Computed values

compound, system, method, remark, "lowest diagonal component of the elastic dipole tensor in its principal axes, for charge state +1 and a Fermi level at the valence band edge (positive if it swells the crystal) [eV]", second-largest principal value of the elastic dipole tensor Pij at q = +1 with the Fermi level at the valence band edge (positive sign for expansion) [eV], "highest principal component of the elastic dipole tensor, P_max (charge state +1, Fermi level at the valence band maximum, positive for expansion of the host) [eV]"
ferroelectric orthorhombic hafnium(IV) oxide, "(N_O–N_O) defect complex, ground-state configuration in each charge state", DD-r2SCAN, the supercell may bias an open shell's anisotropy; not checked against measurements, 1.5, 8.0, 15.0